crystal; space group; functional; remark; enthalpy of formation [eV per atom]
CsRb2TaTe4; I-42m; AM05+SOC; doubtful: it includes the strain energy of another functional's geometry; -0.7